When a random mixed crystal of Cr<sub>0.25</sub>W<sub>0.75</sub> (space group Im-3m, no. 229) is calculated with r²SCAN, the E<sub>mix</sub> is 129.5 meV/atom, the alloy interaction parameter is 0.691 eV per shared site, the density is 16.65 g/cm3 and the V/V<sub>Vegard</sub> − 1 is -0.6 %.
We ran r²SCAN on the (100) facet of YPtZn (space group Pnma, no. 62) (Y termination above Zn) and found that its work function is 2.92 eV.
We ran r2SCAN with HSE06 band edges on an O monovacancy in Cu<sub>2</sub>WO<sub>4</sub> (space group P-1, no. 2) (Wyck. 2i, x/a = 0.49, y/b = 0.45, z/c = 0.66) (remark: further charges may be stable) and found that its free-to-bound emission linewidth at room temperature (electron capture in charge state +1) is 0.40 eV.
When the (010) facet of C<sub>12</sub>H<sub>10</sub>MgO<sub>5</sub>S (space group C2/c, no. 15) (S termination above 2 O and, on the other side, 2 H termination above C<sub>2</sub>H<sub>2</sub>) is calculated with r2SCAN+rVV10, the mean surface excess energy per unit area is 0.26 J/m², the filled surface-state position with respect to the VB maximum is 0.45 eV, the bulk CBM minus lowest unoccupied surface-state energy is 2.84 eV and the average isotropic surface stress (positive = tensile) is 0.0 N/m.